compound & symmetry & theory & net spin moment [μB/atom] \\
\hline
TaAlCaO$_5$ & #15 & r2SCAN & 0.00 \\
Nb$_4$YbSr$_2$O$_8$Te & #11 & PBEsol & 0.00 \\
SnCuMgLi & #216 & r2SCAN & 0.00 \\
BiRbO$_3$ & #221 & r2SCAN & 0.00 \\
AlLi$_2$B$_2$ & #166 & r2SCAN+rVV10 & 0.00 \\
In$_8$As$_2$Se$_9$ & #143 & r2SCAN+rVV10 & 0.00 \\
ZnMgCu$_4$Ge$_2$O$_8$ & #10 & PBEsol & 0.00 \\
Th$_2$YH$_6$ & #189 & r2SCAN & 0.00 \\
Ti$_2$B$_2$C & #194 & r2SCAN & 0.00 \\
Tc$_6$MoGe & #123 & r2SCAN & 0.00 \\
BaRb$_2$GeTe$_4$ & #1 & r2SCAN+rVV10 & 0.00 \\
Al$_2$CrV & #225 & r2SCAN & 0.12 \\
SnTi$_{16}$Pb$_{14}$BaO$_{48}$ & #99 & r2SCAN & 0.00 \\
ZrTe$_2$ & #166 & r2SCAN+D4 & 0.00 \\
wurtzite BeS & P63mc & HSE06 & 0.00 \\
Ga$_4$SbSi$_3$P$_3$N$_{12}$ & #218 & r2SCAN & 0.00 \\
Cs$_4$Te$_2$Se$_3$S & #6 & r2SCAN+rVV10 & 0.00 \\
YTiWO5N & Pna21 & HSEsol & 0.00 \\
MoZr$_4$ & #12 & r2SCAN & 0.00 \\
Mo$_2$TiC$_2$ & #164 & r2SCAN & 0.00 \\
Hf2Nb5Tc & Pmm2 & r2SCAN & 0.00 \\
SnZnP$_2$ & #26 & r2SCAN+rVV10 & 0.00 \\
Au$_2$PtO$_6$ & #58 & r2SCAN & 0.00 \\
LiCuSn2Te3 & R3m & HSE06 & 0.00 \\
MnNiO$_2$ & #166 & r2SCAN+U & 0.00 \\
Ge$_3$As$_2$Te$_6$ & #12 & rev-vdW-DF2 & 0.00 \\
Ni$_5$Ti$_4$Li$_4$Ge$_5$ & #82 & r2SCAN+rVV10 & 0.00 \\
AgLi$_5$Sb$_2$ & #115 & r2SCAN & 0.00 \\
In$_6$Te$_5$ & #166 & r2SCAN+rVV10 & 0.00 \\
W$_6$O$_{15}$N & #6 & PBEsol & 0.00 \\
MgAg$_2$GeTe$_4$ & #82 & HSE06 & 0.00 \\
BaAlGe & P-6m2 & r2SCAN & 0.00 \\